We ran r²SCAN on an O atom (bonded to 1 Ga and 2 Zn; 3.46 Å from the defect) at an O vacancy holding one H (charge +1; as H on metal; the missing O was bonded to 1 In, 1 Ga and 1 Zn; nearest metals Zn at 1.9 Å, Ga at 2.0 Å, In at 2.2 Å, Ga at 2.6 Å and Ga at 2.9 Å) in amorphous InGaZnO4 (remark: not checked against measurements; a learned potential made the glass; without the cell's charged background, about 0.2 eV higher per unit of positive charge; with the core hole its sign may differ) and found that its O 1s binding energy shift in the initial-state approximation, relative to the O mean in the pristine film is -0.14 eV and its initial-state chemical shift of the O 1s XPS binding energy from the same atom's defect-free value is 0.06 eV.